| formula | theory | remark | shortest Ti-Ti bond length at the adsorbate/surface interface [Å] | d_min(Ti–Si), adsorbate Ti to surface Si [Å] | d_min(C–Si), adsorbate C to surface Si [Å] | d_min(C–Ti), adsorbate C to surface Ti [Å] | d_min(H–Ti), adsorbate H to surface Ti [Å] | longest intra-adsorbate Ti-C bond length [Å] |
|---|---|---|---|---|---|---|---|---|
| Ti(CH2)(CH3) adsorbed on Si/Ti-terminated Ti5Si3(0001) | rev-vdW-DF2 | the program warned about an electronic state; some starts fell apart, so it may be short-lived | 2.54 | 2.55 | 1.96 | 2.21 | 1.98 | 2.33 |